DFT results

According to transition-state theory on r2SCAN+rVV10, a single W adatom on W(110) with 25% of the surface-layer atoms replaced by Ga (remark: not checked against measurements; the added element's arrangement is assumed) has a hop frequency per pathway in the easiest direction at 25 °C of 1.6e-16 s⁻¹, a hop frequency per pathway in the easiest direction at 100 °C of 6.7e-11 s⁻¹, a hop frequency per pathway in the easiest direction at 250 °C of 0.00018 s⁻¹ and a hop frequency per pathway in the easiest direction at 400 °C of 0.64 s⁻¹.
At the transition-state theory on r2SCAN+rVV10 level, an isolated Co adatom on Cu(100) whose top layer contains Sn at a fraction of 1/4 (remark: not checked against measurements; the adatom is metastable, as it's lower once it enters or rearranges the surface; the added element's arrangement is assumed) shows a hop frequency per pathway in the easiest direction at 25 °C of 1700 s⁻¹, a hop frequency per pathway in the easiest direction at 100 °C of 130000 s⁻¹, a hop frequency per pathway in the easiest direction at 250 °C of 2e+07 s⁻¹ and a hop frequency per pathway in the easiest direction at 400 °C of 3.1e+08 s⁻¹.
At the transition-state theory on r2SCAN+rVV10 with PBEsol's prefactor level, an isolated Mo adatom on Ru(0001) whose top layer contains Ge at a fraction of 1/4 (remark: not checked against measurements; the slab's magnetism may be an artefact; the added element's arrangement is assumed) shows a hop frequency per pathway in the easiest direction at 25 °C of 460 s⁻¹, a hop frequency per pathway in the easiest direction at 100 °C of 43000 s⁻¹, a hop frequency per pathway in the easiest direction at 250 °C of 7.6e+06 s⁻¹ and a hop frequency per pathway in the easiest direction at 400 °C of 1.3e+08 s⁻¹.
According to transition-state theory on r2SCAN+rVV10, the Co monomer on a monolayer of Nb strained pseudomorphically to Mo(110) (remark: not checked against measurements; functionals disagree on its spin; the added element's arrangement is assumed) has a hop frequency per pathway in the easiest direction at 25 °C of 6.4e+06 s⁻¹, a hop frequency per pathway in the easiest direction at 100 °C of 8e+07 s⁻¹, a hop frequency per pathway in the easiest direction at 250 °C of 1.4e+09 s⁻¹ and a hop frequency per pathway in the easiest direction at 400 °C of 7.1e+09 s⁻¹.